bixbyite In2O3 (space group Ia-3), vanadium on the In site, charge 0, spin 1, on the In site with 6 O at a mean 2.19 Å, about C2 symmetry, nucleus: In with 6 O at 2.12 to 2.25 Å, 3.35 Å from the atom with the most spin, mean of 2 alike / hybrid DFT (HSE06) / indium-115 quadrupole coupling constant eQV_zz/h: -107 MHz / η_EFG: 0.85 / net unpaired spin inside the atomic Voronoi polyhedron: 0.003 electrons / Ns↑ − Ns↓ in the atom's PAW sphere: 0.003 electrons / spin-up minus spin-down p occupation in the atom's PAW sphere: 0.001 electrons
monoclinic ZrO2, native Zr interstitial, net spin 0 μB at charge 0 and 1 μB at charge -1, in a metastable form at charge 0 / DFT (r2SCAN) (remark: from an extrapolated curve; such values missed their lab check) / Franck–Condon relaxation energy in charge state -1 after a vertical transition from charge state 0: 0.81 eV